Computed values

## a-InGaZnO4 at a low density of 5.53 g/cm³, O atom (neighbours Ga at 1.86 Å (which has 4 O), Zn at 1.96 Å (4 O), Zn at 2.00 Å (4 O), Zn at 2.24 Å (4 O); 2.81 Å from the defect) at interstitial H (charge -1; as H on metal; nearest metals Zn at 1.6 Å, Ga at 2.0 Å, Zn at 3.0 Å, Zn at 3.1 Å and In at 3.2 Å)
r2SCAN ΔSCF results
remark: not checked against measurements; a learned potential made the glass; usually not the lowest form at this charge; without the cell's charged background, about 0.2 eV higher per unit of positive charge
ΔE_B(O 1s) with respect to the pristine-film O average: 0.19 eV